ScInSb2 [C222_1] by r²SCAN+rVV10 → ρ 6.66 g/cm³, ΔE vs. competing phases 181 meV/atom, cohesive energy 3.60 eV per atom, DOS at the Fermi level 0.30 per eV per atom
YMoSbO7 [P-1] by r²SCAN+rVV10 → ρ 4.78 g/cm³, ΔE vs. competing phases 76 meV/atom, cohesive energy 5.69 eV per atom
La2GeTe4 [P-4m2], treated as non-magnetic by r²SCAN+rVV10 → ρ 6.37 g/cm³, cohesive energy 4.54 eV per atom, DOS at the Fermi level 0.264 per eV per atom
Fe3IrPd2 [P4/mmm] by DFT-r2SCAN → ρ 11.62 g/cm³, ΔE vs. competing phases 43 meV/atom, cohesive energy 5.00 eV per atom, DOS at the Fermi level 0.65 per eV per atom
LaCo2As3 [Pbcm] by r²SCAN+rVV10 → ρ 7.71 g/cm³, ΔE vs. competing phases 118 meV/atom, cohesive energy 4.55 eV per atom, DOS at the Fermi level 0.47 per eV per atom
YZr5O9Se2F [Pmm2] by DFT-r2SCAN → ρ 5.94 g/cm³, ΔE vs. competing phases 96 meV/atom, cohesive energy 6.94 eV per atom
CaPbCdSnTe4 [Pmmm] by r²SCAN+rVV10 → ρ 6.52 g/cm³, cohesive energy 3.27 eV per atom, DOS at the Fermi level 0.086 per eV per atom
MgPtSn2 [P3m1] by DFT-r2SCAN → ρ 7.79 g/cm³, ΔE vs. competing phases 57 meV/atom, cohesive energy 3.97 eV per atom, DOS at the Fermi level 0.27 per eV per atom
Mg2Mn [P4/nmm] by DFT-r2SCAN → ρ 2.92 g/cm³, cohesive energy 2.18 eV per atom, DOS at the Fermi level 0.385 per eV per atom
HfFe3 [R-3m] by DFT-r2SCAN → ρ 10.30 g/cm³, ΔE vs. competing phases 38 meV/atom, cohesive energy 5.25 eV per atom, DOS at the Fermi level 0.38 per eV per atom
Rb7TlGe7SiTe12 [P1] by r²SCAN+rVV10 → ρ 4.74 g/cm³, ΔE vs. competing phases 121 meV/atom, cohesive energy 3.03 eV per atom
HfSn3 [Pmma] by DFT-r2SCAN → ρ 8.09 g/cm³, ΔE vs. competing phases 152 meV/atom, cohesive energy 4.08 eV per atom, DOS at the Fermi level 0.49 per eV per atom
Ti2W13Mn [R-3m] by DFT-r2SCAN → ρ 16.89 g/cm³, ΔE vs. competing phases 54 meV/atom, cohesive energy 7.27 eV per atom, DOS at the Fermi level 0.46 per eV per atom
γ-InSe [R3m] by r²SCAN+rVV10 → ρ 5.47 g/cm³, ΔE vs. competing phases -42 meV/atom, cohesive energy 3.33 eV per atom [experiment: density 5.59 g/cm³ (rhombohedral)]
YMnTe3 [C2/m] by r²SCAN+rVV10 → ρ 6.19 g/cm³, ΔE vs. competing phases 38 meV/atom, cohesive energy 4.10 eV per atom, DOS at the Fermi level 0.26 per eV per atom
CaCdSe2 [P3m1] by DFT-r2SCAN → ρ 4.65 g/cm³, ΔE vs. competing phases 61 meV/atom, cohesive energy 3.54 eV per atom, DOS at the Fermi level 0.12 per eV per atom